First-principles data

formula, case, functional, I–In distance to the 4 nearest In neighbors [Å], spring constant along the I–In axis for each of the 4 nearest In atoms [eV/Å²]
ZB InP, "iodine-for-phosphorus substitution, charge state +2", GGA-PBEsol, 3.01, 1.6